| crystal | space group | theory | remark | ΔEf [eV per atom] |
|---|---|---|---|---|
| ordered NaCd0.5Zn1.5Al0.5Ga0.5S4 | P1 | DFT (PBEsol) | - | -0.91 |
| Au7Pd | Fm-3m | DFT-LDA | - | -0.04 |
| NiLaCa2Sr | P4/mmm | MS-B86bl | - | -0.05 |
| Ag4RuCuSc4 | Cmmm | DFT-LDA | doubtful: it includes the strain energy of another functional's geometry | -0.36 |